Relaxed structures from a DFT study of a 6-layer stack of WSe2 in AbA CaC BcB CaC AbA BcB stacking; sites lettered from the bottom, anions in capitals

They can include metastable forms, forms that only their symmetry keeps from distorting, and reference structures, such as a clean host or a free molecule. Many lattices were held, and may come from another functional.

A free-standing sheet (12 Se and 6 W atoms), relaxed in r2SCAN+rVV10:
18
Lattice="2.8606 -1.6516 0 2.8606 1.6516 0 0 0 51" pbc="T T F"
Se 0 0 7.33
W 1.907 0 8.997
Se 0 0 10.664
Se 3.814 0 13.935
W 0 0 15.603
Se 3.814 0 17.27
Se 1.907 0 20.533
W 3.814 0 22.2
Se 1.907 0 23.868
Se 3.814 0 27.131
W 0 0 28.798
Se 3.814 0 30.466
Se 0 0 33.73
W 1.907 0 35.397
Se 0 0 37.065
Se 1.907 0 40.337
W 3.814 0 42.005
Se 1.907 0 43.672

A free-standing sheet (12 Se and 6 W atoms), relaxed in rev-vdW-DF2:
18
Lattice="2.857 -1.6495 0 2.857 1.6495 0 0 0 51" pbc="T T F"
Se 0 0 7.414
W 1.905 0 9.101
Se 0 0 10.788
Se 3.809 0 13.971
W 0 0 15.66
Se 3.809 0 17.347
Se 1.905 0 20.531
W 3.809 0 22.22
Se 1.905 0 23.908
Se 3.809 0 27.093
W 0 0 28.78
Se 3.809 0 30.469
Se 0 0 33.652
W 1.905 0 35.339
Se 0 0 37.028
Se 1.905 0 40.212
W 3.809 0 41.9
Se 1.905 0 43.586

A free-standing sheet (12 Se and 6 W atoms), relaxed in optB86b-vdW:
18
Lattice="2.855 -1.6483 0 2.855 1.6483 0 0 0 51" pbc="T T F"
Se 0 0 7.384
W 1.903 0 9.071
Se 0 0 10.76
Se 3.807 0 13.954
W 0 0 15.643
Se 3.807 0 17.331
Se 1.903 0 20.525
W 3.807 0 22.214
Se 1.903 0 23.903
Se 3.807 0 27.098
W 0 0 28.786
Se 3.807 0 30.475
Se 0 0 33.669
W 1.903 0 35.356
Se 0 0 37.046
Se 1.903 0 40.24
W 3.807 0 41.929
Se 1.903 0 43.616

A free-standing sheet (12 Se and 6 W atoms), relaxed in LDA:
18
Lattice="2.8167 -1.6262 0 2.8167 1.6262 0 0 0 51" pbc="T T F"
Se 0 0 7.759
W 1.878 0 9.43
Se 0 0 11.102
Se 3.756 0 14.179
W 0 0 15.853
Se 3.756 0 17.524
Se 1.878 0 20.61
W 3.756 0 22.283
Se 1.878 0 23.956
Se 3.756 0 27.045
W 0 0 28.716
Se 3.756 0 30.39
Se 0 0 33.476
W 1.878 0 35.147
Se 0 0 36.821
Se 1.878 0 39.898
W 3.756 0 41.57
Se 1.878 0 43.241
